First-principles data

## Hg2SSe (space group I-42d), neutral V_Hg, 32-atom supercell, elemental reference states
DFT-PBEsol results
formation energy: 2.10 eV

## Ir3Rh2 (space group I4/mmm), (110) surface plane, 7.6 Å thick film
r2SCAN+SOC results
remark: doubtful: it includes the strain energy of another functional's geometry
surface energy: 3.00 J/m²

## Cd4Zn2S5Te (space group P1), Sb substituting for S (site 5 of 5), 1 in 10
DFT (r2SCAN) results
lattice constant a: 4.149 Å
lattice constant b: 6.756 Å
lattice constant c: 11.06 Å
mean distance from the doped site to its 4 nearest neighbours: 2.670 Å
change in volume per atom: 2.687 %

## Sn3TeSeS2 (space group P-1)
hybrid DFT (HSE06) results
calculated band gap: 0.00 eV

## TiTaIr2Co4 (space group Pmm2), neutral Co vacancy (site 2 of 4), 32-atom cell, from the pure elements
PET-OMat-S (machine-learned potential) results
formation energy: 1.96 eV

## LiCdBO3 (space group P-1), (110) surface plane, 4.4 Å thick film
HSEsol results
calculated band gap: 4.05 eV

## CsTbS2 (space group R-3m)
HSE06+SOC results
remark: doubtful: the k-points may have missed a band edge, or a crossing of bands
calculated band gap: 2.90 eV

## Ga2Al5As7 (space group Cm), neutral V_Al (site 2 of 5), 42-atom supercell, elemental reference states
DFT (r2SCAN) results
formation energy: 4.65 eV

## Sc2FeIr5B2 (space group P4/mbm), Ga_B, substituted fraction x = 1/8
rMS-RPBEl results
remark: doubtful: it includes the strain energy of another functional's geometry
substitution energy: 1.69 eV

## In2GaSb3 (space group Imm2), (010) surface, 13.5 Å film
DFT (r2SCAN) results
mean distance to the nearest neighbour: 2.730 Å
distance between the film's outermost nuclei: 11.74 Å
shortest distance between two atoms: 2.672 Å

## MgCd4Zn3S8 (space group Pm)
hybrid DFT (HSE06) results
calculated widest gap near the Fermi level: 2.498 eV
calculated gap between filled and empty levels: 2.498 eV

## K2Li3AgV2O8 (space group P-4)
DFT-PBEsol results
formation energy: -2.11 eV per atom